CuMnCrSe4 (space group Imma) by r2SCAN -> ΔHf -0.7 eV/atom